DFT results

Q: What does DFT-LDA give for Zr$_4$FeCu$_3$ [P4/mmm] (remark: doubtful: it includes the strain energy of another functional's geometry)?
A: The E$_{form}$ is -0.12 eV per atom.

Task: estimate the PET-OMAD-S (machine-learned potential) result for Li$_2$CdMg [F-43m].
Answer: shear modulus (VRH average) 14.89 GPa, Young's modulus (Voigt–Reuss–Hill average) 38.68 GPa, elastic modulus C$_{11}$ 38.65 GPa, elastic modulus C$_{12}$ 28.73 GPa, elastic modulus C$_{44}$ 29.80 GPa and Poisson's ratio (Voigt–Reuss–Hill average) 0.299

Task: estimate the HSE06 hybrid DFT result for NbMo3SSe7 [P3m1] (+1.6% biaxial strain in the (0001) plane).
Answer: DOS near E$_F$ (about ±0.4 eV) 0.180 states/eV per atom

Task: estimate the DFT (PBEsol) result for Ba2Cu2Cd2Te5 [P1] (P1 order with 59% unlike pairs).
Answer: bulk elastic modulus 33 GPa